Simulation summary

Crystal, Space group, Functional, Atomic volume [A^3/atom]
NbCaB₄, "P6/mmm, #191", r2SCAN meta-GGA, 10.4